At the r2SCAN+rVV10 level, Ba$_{5}$SnBi$_{2}$ in No. 62 shows an electron effective mass for density of states calculations of 1.0 m_e, a N$_{C}$ (300 K) of 2.6e+19 cm⁻³, a ΔE to next CB of 0.02 eV, a m$_{h}$ of 1.4 m_e, a hole DOS effective mass of 2.8 m_e and an effective density of states in the valence band at 300 K of 1.2e+20 cm⁻³.
According to r2SCAN+rVV10, RbNaSrCl$_{4}$ in No. 11 has an electron effective mass for density of states calculations of 0.47 m_e, a N$_{C}$ (300 K) of 8.1e+18 cm⁻³, a ΔE to next CB of 1.26 eV, a m$_{h}$ of 2.4 m_e, a hole DOS effective mass of 4.9 m_e and an effective density of states in the valence band at 300 K of 2.7e+20 cm⁻³.
According to DFT (r2SCAN), NaOsAsO$_{6}$ in No. 5 has an electron effective mass for density of states calculations of 14 m_e, a N$_{C}$ (300 K) of 1.3e+21 cm⁻³, an energy separation to the next conduction band of the same spin of 0.01 eV, a m$_{h}$ of 10 m_e, a hole DOS effective mass of 13 m_e and an effective density of states in the valence band at 300 K of 1.2e+21 cm⁻³.
According to r2SCAN+rVV10, NaLi2AsSe4 in I-42m has an electron effective mass for density of states calculations of 0.50 m_e, a N$_{C}$ (300 K) of 8.9e+18 cm⁻³, a ΔE to next CB of 2.38 eV, a m$_{h}$ of 1.6 m_e, a hole DOS effective mass of 1.4 m_e and an effective density of states in the valence band at 300 K of 4e+19 cm⁻³.
According to r2SCAN+rVV10, CaYAgTe$_{2}$S in No. 63 has an electron effective mass for density of states calculations of 0.64 m_e, a N$_{C}$ (300 K) of 1.3e+19 cm⁻³, a ΔE to next CB of 0.28 eV, a m$_{h}$ of 0.61 m_e, a hole DOS effective mass of 0.66 m_e and an effective density of states in the valence band at 300 K of 1.4e+19 cm⁻³.
According to r2SCAN+U, Ba$_{2}$CaCuNi$_{2}$F$_{14}$ in No. 9 has an electron effective mass for density of states calculations of 10 m_e, a N$_{C}$ (300 K) of 8.1e+20 cm⁻³, an energy separation to the next conduction band of the same spin of 0.00 eV, an opposite-spin CB edge relative to the overall CB minimum of 1.70 eV, a m$_{h}$ of 18 m_e and a hole DOS effective mass of 9.1 m_e.
At the r2SCAN+rVV10 level, SrCa$_{5}$Te$_{6}$ in No. 12 shows an electron effective mass for density of states calculations of 0.93 m_e, a N$_{C}$ (300 K) of 2.3e+19 cm⁻³, a ΔE to next CB of 0.51 eV, a m$_{h}$ of 0.61 m_e, a hole DOS effective mass of 1.1 m_e and an effective density of states in the valence band at 300 K of 2.8e+19 cm⁻³.
At the r2SCAN+rVV10 level, NaZn$_{2}$GaCl$_{6}$ in No. 15 shows an electron effective mass for density of states calculations of 4.0 m_e, a N$_{C}$ (300 K) of 2e+20 cm⁻³, a ΔE to next CB of 0.11 eV, a m$_{h}$ of 2.6 m_e, a hole DOS effective mass of 5.2 m_e and an effective density of states in the valence band at 300 K of 3e+20 cm⁻³.
At the DFT (r2SCAN) level, Li$_{2}$Pb(OH)$_{6}$ in No. 14 shows an electron effective mass for density of states calculations of 0.64 m_e, a N$_{C}$ (300 K) of 1.3e+19 cm⁻³, a ΔE to next CB of 0.68 eV, a m$_{h}$ of 11 m_e, a hole DOS effective mass of 18 m_e and an effective density of states in the valence band at 300 K of 1.9e+21 cm⁻³.
According to DFT (r2SCAN), ErHO in F-43m has an electron effective mass for density of states calculations of 2.3 m_e, a N$_{C}$ (300 K) of 8.7e+19 cm⁻³, a ΔE to next CB of 2.95 eV, a m$_{h}$ of 1.5 m_e, a hole DOS effective mass of 7.3 m_e and an effective density of states in the valence band at 300 K of 4.9e+20 cm⁻³.
According to DFT (r2SCAN), RbCuSb$_{2}$Se$_{4}$·H$_{2}$O in No. 62 has an electron effective mass for density of states calculations of 0.26 m_e, a N$_{C}$ (300 K) of 3.3e+18 cm⁻³, a ΔE to next CB of 0.27 eV, a m$_{h}$ of 1.1 m_e, a hole DOS effective mass of 1.5 m_e and an effective density of states in the valence band at 300 K of 4.5e+19 cm⁻³.
According to r2SCAN+U, Ba2FeNbO6 in Fm-3m has an electron effective mass for density of states calculations of 7.1 m_e, a N$_{C}$ (300 K) of 4.7e+20 cm⁻³, an energy separation to the next conduction band of the same spin of 0.00 eV, a m$_{h}$ of 1.5 m_e, a hole DOS effective mass of 3.3 m_e and an effective density of states in the valence band at 300 K of 1.5e+20 cm⁻³.
At the r2SCAN+rVV10 level, TlCaSCl in No. 160 shows an electron effective mass for density of states calculations of 2.6 m_e, a N$_{C}$ (300 K) of 1.1e+20 cm⁻³, a ΔE to next CB of 1.07 eV, a m$_{h}$ of 0.83 m_e, a hole DOS effective mass of 0.98 m_e and an effective density of states in the valence band at 300 K of 2.4e+19 cm⁻³.
According to r2SCAN+rVV10, K2HgBr4 in Pbam has an electron effective mass for density of states calculations of 0.50 m_e, a N$_{C}$ (300 K) of 8.9e+18 cm⁻³, a ΔE to next CB of 0.67 eV, a m$_{h}$ of 1.6 m_e, a hole DOS effective mass of 1.7 m_e and an effective density of states in the valence band at 300 K of 5.7e+19 cm⁻³.
According to r2SCAN+rVV10, RbK2AlAs2 in Ibam has an electron effective mass for density of states calculations of 0.19 m_e, a N$_{C}$ (300 K) of 2.1e+18 cm⁻³, a ΔE to next CB of 1.13 eV, a m$_{h}$ of 1.0 m_e, a hole DOS effective mass of 1.4 m_e and an effective density of states in the valence band at 300 K of 4.3e+19 cm⁻³.
According to r2SCAN+U, AgZnNi$_{2}$F$_{8}$ in No. 12 has an electron effective mass for density of states calculations of 4.8 m_e, a N$_{C}$ (300 K) of 2.6e+20 cm⁻³, an energy separation to the next conduction band of the same spin of 3.50 eV, a m$_{h}$ of 15 m_e, a hole DOS effective mass of 15 m_e and an effective density of states in the valence band at 300 K of 1.5e+21 cm⁻³.
At the r2SCAN+rVV10 level, B2 potassium bromide shows an electron effective mass for density of states calculations of 0.34 m_e, a N$_{C}$ (300 K) of 5e+18 cm⁻³, a ΔE to next CB of 1.35 eV, a m$_{h}$ of 1.1 m_e, a hole DOS effective mass of 3.8 m_e and an effective density of states in the valence band at 300 K of 1.8e+20 cm⁻³.
According to r2SCAN+rVV10, Rb$_{3}$Dy$_{3}$HfSe$_{8}$ in No. 166 has an electron effective mass for density of states calculations of 0.63 m_e, a N$_{C}$ (300 K) of 1.2e+19 cm⁻³, a ΔE to next CB of 0.20 eV, a m$_{h}$ of 0.68 m_e, a hole DOS effective mass of 1.6 m_e and an effective density of states in the valence band at 300 K of 5.2e+19 cm⁻³.
At the r2SCAN+rVV10 level, Cs$_{2}$PtBr$_{2}$Cl$_{2}$ in No. 25 shows an electron effective mass for density of states calculations of 1.7 m_e, a N$_{C}$ (300 K) of 5.4e+19 cm⁻³, a ΔE to next CB of 2.82 eV, a m$_{h}$ of 13 m_e, a hole DOS effective mass of 13 m_e and an effective density of states in the valence band at 300 K of 1.1e+21 cm⁻³.
At the DFT (r2SCAN) level, SrB2S3O13 in Pnma shows an electron effective mass for density of states calculations of 0.58 m_e, a N$_{C}$ (300 K) of 1.1e+19 cm⁻³, a ΔE to next CB of 0.35 eV, a m$_{h}$ of 8.2 m_e, a hole DOS effective mass of 15 m_e and an effective density of states in the valence band at 300 K of 1.4e+21 cm⁻³.
At the r2SCAN+rVV10 level, C$_{12}$H$_{17}$ClFNO in No. 4 shows an electron effective mass for density of states calculations of 6.7 m_e, a N$_{C}$ (300 K) of 4.3e+20 cm⁻³, a ΔE to next CB of 0.40 eV, a m$_{h}$ of 26 m_e, a hole DOS effective mass of 13 m_e and an effective density of states in the valence band at 300 K of 1.2e+21 cm⁻³.
At the r2SCAN+rVV10 level, CuInGa4Se8 in P-42m shows an electron effective mass for density of states calculations of 0.14 m_e, a N$_{C}$ (300 K) of 1.3e+18 cm⁻³, a ΔE to next CB of 0.73 eV, a m$_{h}$ of 1.3 m_e, a hole DOS effective mass of 4.8 m_e and an effective density of states in the valence band at 300 K of 2.6e+20 cm⁻³.
At the DFT (r2SCAN) level, Hf2ON2 in P1 shows an electron effective mass for density of states calculations of 0.69 m_e, a N$_{C}$ (300 K) of 1.4e+19 cm⁻³, a ΔE to next CB of 0.59 eV, a m$_{h}$ of 2.0 m_e, a hole DOS effective mass of 3.3 m_e and an effective density of states in the valence band at 300 K of 1.5e+20 cm⁻³.
At the DFT (r2SCAN) level, LaPmO2Cl2 in P4mm shows an electron effective mass for density of states calculations of 0.82 m_e, a N$_{C}$ (300 K) of 1.9e+19 cm⁻³, a ΔE to next CB of 0.82 eV, a m$_{h}$ of 2.2 m_e, a hole DOS effective mass of 9.1 m_e and an effective density of states in the valence band at 300 K of 6.9e+20 cm⁻³.